Q: What does DFT-r2SCAN give for interstitial O near the interface of amorphous Al2O3 on amorphous SiO2 (2.0 Å into the amorphous Al2O3 from interface 1, bonded to 3 Al at charge +2, bonded to 4 Al at charge -2) (remark: one site in one model; a metastable level in HSE06; the glass itself may hold the carrier; includes a wider rearrangement of the stack; the defect moves or rebonds away from this site; not converged with the cell's size; the same calculation in HSE06 missed its lab check)?
A: The ε(+1/0) − E_VBM, a-Al2O3 is 0.37 eV and the ε(0/-1) − E_VBM, a-Al2O3 is 0.56 eV.